r2SCAN predicts that Li incorporated on the Zn sublattice (LiZn) in zincite (zinc oxide) (defect charge -1, point group C3v) has a mean separation of the defect's lithium atom from 4 neighbouring oxygen atoms of 1.970 Å and a net μ_spin of 0 Bohr magnetons. RPBE at r2SCAN's lattice predicts that the Li interstitial (Liᵢ) in low quartz (silica) (q = +1, point group C2) has a mean separation of the defect's lithium atom from 4 neighbouring oxygen atoms of 1.966 Å.